crystal & space group & system & experimental value & method & result \\
\hline
Hf$_3$Co$_3$Ge$_2$Si & #174 & on the lattice of Ti3Co3Ge2Si & - & DFT-PBEsol & nearest-neighbor distance averaged over all atoms 2.412 angstrom; mean distance d$_{avg}$ of the 15 nearest atoms from the Hf site 2.836 angstrom \\
BaLaScO4 & I4mm & - & - & SevenNet-0+D3(BJ) (machine-learned potential) & volume 15.4 Å^3/atom \\
ReVS₄ & - & sheet, -1% in-plane biaxial strain & - & BLYP & E$_{vac}$ − E$_{VBM}$ 5.41 eV \\
Ba$_2$RuTaO$_6$ & #123 & - & - & DFT-PBEsol & net magnetic moment μ 0.09 μB/atom \\
GaS & P-6m2 & - & GaS (phase not stated): band gap 2.5 eV (indirect, bulk) & r2SCAN+D3(BJ) & calculated band gap 1.84 eV \\
TaSeS & P-6m2 & - & TaSeS (1T, P-3m1): band gap 0 eV (a metal, no gap) & AM05 & calculated band gap 0.00 eV \\
Mo2S3Te & - & sheet, +1.5% biaxial strain in its plane & - & Stillinger-Weber (force field) & total energy per atom referenced to zero strain 4.700 meV/atom; average in-plane stress (tensile positive) 1.599 N/m \\
K4SnS4 & P-43m & +0.75% biaxial strain in the (001) plane & - & DFT-PBE & volume 32.0 Å^3/atom \\